Computed values

| compound | case | functional | remark | result |
|---|---|---|---|---|
| initially bare amorphous HfO2, after adsorbing 5.0 HF per nm² | reaction HF(g) → HF(surface, split or whole), 1.20 nm² cell | HSE06//r2SCAN+rVV10 | not checked against measurements; a rebuilt layer, which a real surface needn't reach; one patch of a glass that a learned potential made | average reaction energy from zero to this coverage -1.64 eV; mean differential reaction energy over the coverage step from 2.5 per nm² to this coverage -1.31 eV |
| OH-covered am-Al2O3 in a rearranged geometry, with 5.4 × 10¹⁴ OH/cm² replaced by Br | reaction OH(surface) + 1/2 Br2(g) → Br(surface) + 1/2 O2(g) + 1/2 H2(g), 1.11 nm² cell | HSE06//r2SCAN+rVV10 | not checked against measurements; a rebuilt layer, which a real surface needn't reach; one patch of a glass that a learned potential made | average reaction energy from zero to this coverage 2.08 eV |
| initially bare Ni(110), after adsorbing 11.8 H per nm² | reaction H(g) → H(surface), 0.68 nm² cell | rev-vdW-DF2//r2SCAN+rVV10 | r2SCAN+rVV10 missed its lab check; its electronic state is in doubt | average reaction energy from zero to this coverage -2.86 eV |
| Si(111), with one Cl on each top Si atom, after adsorbing 1.7 Cl per nm² | reaction 1/2 Cl2(g) → Cl(surface), 1.15 nm² cell | RPA@PBEsol//r2SCAN+rVV10 | r2SCAN+rVV10 missed its lab check on metals; a rebuilt layer, which a real surface needn't reach | average reaction energy from zero to this coverage -0.29 eV |